{"formula": "CsKGaCl5", "sg": "Imm2", "xc": "r²SCAN+D3(BJ)-ATM", "average ε∞": 2.527, "static refractive index n(0) averaged over directions": 1.590}